tetragonal V5Si3 (space group I4/mcm, tetragonal), interstitial hydrogen atom (H_i) by r²SCAN => H binding energy (one added atom) 0.15 eV, relaxation volume Ω_rel of an interstitial hydrogen atom 2.5 Å³, Δμ_tot of the cell upon incorporation of a single H atom 0.00 μ_B
monoclinic BaCu10P4 (space group C2/m, monoclinic), interstitial hydrogen atom (H_i) by r²SCAN => H binding energy (one added atom) -0.11 eV, relaxation volume Ω_rel of an interstitial hydrogen atom 0.7 Å³, Δμ_tot of the cell upon incorporation of a single H atom 0.00 μ_B